Computed values

- rutile IrO2: DFT (r2SCAN) near-Fermi-level density of states (DOS, window half-width ≈ 0.2 eV) 0.478 states/eV per atom, direction-averaged ωp 3.905 eV, Drude ħω_p (ab-plane component) 4.229 eV, Drude plasma frequency for light polarized along c 3.157 eV, direction-averaged ρλ 12.04 10⁻¹⁶ Ω m², resistivity–mean free path product in the basal plane 10.69 10⁻¹⁶ Ω m²
- AgCuAl2 [P3m1]: DFT-PBE (remark: doubtful) near-Fermi-level density of states (DOS, window half-width ≈ 0.2 eV) 0.268 states/eV per atom
- Ti2InC [P6_3/mmc], pressurized to 10 GPa: DFT-PBE near-Fermi-level density of states (DOS, window half-width ≈ 0.2 eV) 0.296 states/eV per atom
- Zr [Fm-3m]: DFT-PBEsol near-Fermi-level density of states (DOS, window half-width ≈ 0.2 eV) 1.426 states/eV per atom, ⟨vF⟩ 5.074 10⁵ m/s, direction-averaged ωp 6.890 eV, direction-averaged ρλ 5.684 10⁻¹⁶ Ω m²